Computed values

Compound & Space group & System & Functional & Remark & Result & observed \\
\hline
GeSe2 & P-3m1 & neutral Se vacancy, 27-atom cell, Se-rich & r²SCAN+rVV10 & doubtful: it includes the strain energy of another functional's geometry & E$_{form}$ 0.59 eV & - \\
Na$_2$SrGeS$_4$ & I$\bar{4}$2m & - & DFT (PBEsol) & - & directionally averaged hole effective mass (harmonic mean) 1.233 m0; highest Gamma-point phonon wavenumber of the calculated cell 372.8 cm-1 & - \\
BeGeAs$_2$ & R3m & substitutional Bi impurity at the Ge site, on 1 of 7 sublattice sites & DFT (PBE) & - & substitution energy E$_{sub}$ 1.19 eV & - \\
TiSnTe$_4$ & Imma & (1 1 0) surface, slab thickness = 8.5 Å & DFT (PBE) & - & surface energy per unit area 0.15 J m⁻² & - \\
YScInN$_3$ & P3m1 & neutral Y vacancy, 24-atom supercell & DFT (r2SCAN) & - & avg. 1NN radial relaxation around the defect (+ outward, − inward) 0.134 Å; largest displacement magnitude among host-lattice atoms 0.154 Å & - \\
ilmenite-type NaNbO3 & R-3 & - & HSE06@PBE & - & calculated electronic band gap 6.12 eV & NaNbO3 (Pbcm): band gap 3.4 eV (approximate typical value) \\
monoclinic ZrO2 & P21/c & neutral Zr vacancy, 24-atom cell & hybrid DFT (HSE06) & - & calculated widest DOS gap near the Fermi level E$_F$ 2.724 eV; calculated HOMO-LUMO gap 0.000 eV; net spin magnetization integrated over the cell 4 Bohr magnetons; largest atomic spin magnetic moment 0.771 Bohr magnetons & undoped ZrO2 (monoclinic, P21/c): band gap 5.83 eV (direct) \\
GaAlP2 & P3m1 & - & DFT (PBEsol) & - & a-axis lattice constant 3.846 Å; unit-cell edge length c 6.333 Å & - \\
NbW$_3$S$_8$ & Pmm2 & neutral Li at an interstitial site, 24-atom supercell & r²SCAN+D3(BJ) & - & largest displacement magnitude among host-lattice atoms 0.087 Å & - \\
Na$_2$Se$_2$S & Cmc2$_1$ & - & DFT (LDA) & doubtful & effective mass of electrons 0.32 m0 & - \\
Zn$_3$SeTe$_2$ & P3m1 & - & WC & - & calculated widest DOS gap near the Fermi level E$_F$ 0.507 eV; calculated HOMO-LUMO gap 0.507 eV & - \\
Be$_4$HfTi$_3$Si$_4$ & P2/m & substitutional Y impurity at the Ti site (site 3 of 3), on 1 of 6 sublattice sites & DFT (PBEsol) & - & a-axis lattice constant 6.389 Å; lattice parameter b 3.695 Å; unit-cell edge length c 6.781 Å; doped-site bond distance d$_{avg}$, averaged over the 12 nearest neighbours 2.762 Å; per-atom volume change ΔV/V$_0$ 4.379 % & - \\